{"formula": "V_O + 2 F near the a-HfO2/a-SiO2 interface", "case": "1.5 Å into the amorphous SiO2 from interface 1", "xc": "r²SCAN", "remark": "one site in one model; shallow levels aren't counted", "equilibrium charge state over the entire bandgap of amorphous HfO2 [e]": 0.00}